DFT results

In2Ga5P6As (#1), neutral Ga vacancy defect (Vac_{Ga}) (site 1 of 5), 42-atom cell by DFT (r2SCAN) -> mean outward shift of the defect site's first shell of neighbours -0.126 Å, largest shift of a host atom 0.183 Å
MoN (P63/mmc), Pt substituting for Mo (site 2 of 2), 1 in 16 by HSE12 (remark: doubtful: the cell isn't fully relaxed) -> density of states within about 0.4 eV of the Fermi level 0.265 states/eV per atom
GeSe2 (I-42d), neutral Se vacancy, 30-atom cell by r2SCANh -> calculated widest gap near the Fermi level 1.983 eV, calculated gap between filled and empty levels 1.983 eV; vs experiment: undoped GeSe2 (amorphous): optical gap = 2.24 eV (298 K, approximate)
CrAu8 (#139), (110) face, 12.2 Å film by hybrid DFT (HSE06) -> density of states within about 0.2 eV of the Fermi level 0.255 states/eV per atom, spin polarisation near the Fermi level 13.39 %, largest spin moment on one atom 4.090 μB
KNaRu2O6 (#15) by MACE-MPA-0 (machine-learned potential) (remark: not the ground state; doubtful: it relaxed to a cell whose proportions differ from the given one's by over 8%) -> bulk modulus 32 GPa
FeSi2, (110) film, about 8 Å thick, with Mn for the outermost Fe by DFT (PBEsol) (remark: doubtful) -> calculated band gap 0.0 eV
zinc indium selenide (ZnIn2Se4) (#156) by DFT (LDA) (remark: doubtful: it includes the strain energy of another functional's geometry) -> formation energy -0.5 eV/atom
ScAl3N4 (#156), substitutional Si impurity at the Al site (Si_{Al}) (site 4 of 6), 1 in 18 by HSE12s (remark: doubtful: the moment doesn't fit the electron count, so bands are partly filled on this k-mesh) -> calculated widest gap near the Fermi level 3.877 eV, calculated gap between filled and empty levels 0.000 eV, net spin moment of the cell 0.556 μB, largest spin moment on one atom 0.112 μB
Ag2ZnAsSe3S (#1) by PET-MAD-S 1.6 (machine-learned potential) -> shear modulus (Hill average) 9.64 GPa, Young's modulus (Hill average) 27.16 GPa, highest zone-centre vibration of the computed cell 275.4 cm⁻¹, energy of mixing from Ag2ZnAsS4 and Ag2ZnAsSe4 in the I-4 structure 1.847 meV/atom, Poisson's ratio (Hill average) 0.409, longitudinal speed of sound in a polycrystal 3.462 km/s
CsAuF6 (R-3), (11-20) surface, 8.0 Å film by HISS -> calculated band gap 5.6 eV
hR24-WB3 (R-3m), P substituting for B, 1 in 24 by DFT (LDA) (remark: doubtful: it includes the strain energy of another functional's geometry) -> substitution energy 2.7 eV
NaPb4B3N6 (#229) by DFT (r2SCAN) -> bulk modulus 82 GPa
Ag2CuAl4 (R3m), In substituting for Al (next to 3 Ag, 6 Al and 3 Cu), 1 in 16 by r2SCAN+rVV10 (remark: doubtful: it includes the strain energy of another functional's geometry) -> substitution energy 0.5 eV
CuMoO4-III (P-1), H substituting for O (next to 1 Cu and 2 Mo), 12.5% H by hybrid DFT (HSE06) (remark: not the ground state) -> calculated gap between filled and empty levels 1.535 eV, net spin moment of the cell 1 μB, largest spin moment on one atom 0.765 μB
BaMg4Pd (#51), neutral Ba vacancy defect (Vac_{Ba}), 24-atom cell by hybrid DFT (HSE06) -> density of states within about 0.4 eV of the Fermi level 0.492 states/eV per atom
Ga5Al7 (C2/m), (100) surface, 6.6 Å film by OFR2 (remark: doubtful: it includes the strain energy of another functional's geometry) -> surface energy 0.7 J/m2
MoPtNi2 (#119) by BEEF-vdW -> density of states within about 0.2 eV of the Fermi level 0.808 states/eV per atom, mean Fermi velocity 2.989 10⁵ m/s
V10Mo (C2/m), (100) surface, 5.3 Å film by DFT (PBEsol) -> surface energy 3.1 J/m2
Zr2Sn (#140), (101) face, 4.4 Å film by optB88-vdW (remark: doubtful: it includes the strain energy of another functional's geometry) -> surface energy 1.5 J/m2
Zn2SnSe4 (#111), neutral Zn self-interstitial (Zn_{i}), 28-atom cell, from the pure elements by MACE-MPA-0 (machine-learned potential) (remark: doubtful) -> formation energy -0.7 eV
Ga2AlN3 (C2221), (110) surface, 4.2 Å film by r2SCAN+D3(BJ)-ATM+SOC (remark: doubtful: it includes the strain energy of another functional's geometry) -> surface energy 3.8 J/m2
SrHOI (#12), substitutional Br impurity at the I site (Br_{I}), 25% Br by hybrid DFT (HSE06) -> lattice constant b 4.366 Å, lattice constant c 7.558 Å, mean distance from the doped site to its 2 nearest neighbours 3.234 Å
MgSc2SnN4 (#25), substitutional Ti impurity at the Sc site (Ti_{Sc}) (site 1 of 2), 1 in 8 by DFT (r2SCAN) -> lattice constant a 3.688 Å, lattice constant b 4.523 Å, lattice constant c 6.354 Å, mean distance from the doped site to its 5 nearest neighbours 2.071 Å, change in volume per atom -0.311 %
Sc4In2AlN7 (Cm), neutral N vacancy (site 7 of 7), 42-atom cell by AM05 -> calculated widest gap near the Fermi level 0.848 eV, calculated gap between filled and empty levels 0.000 eV